r²SCAN+U run on AgMnP₂O₈ in No. 12 finished: mean Ag spin magnetic moment including the spin polarization it induces = 1 μB, mean Mn spin magnetic moment including the spin polarization it induces = 3 μB
r2SCAN meta-GGA run on RuSnBaO₆ in No. 163 finished: mean Ru spin magnetic moment including the spin polarization it induces = 1.92 μB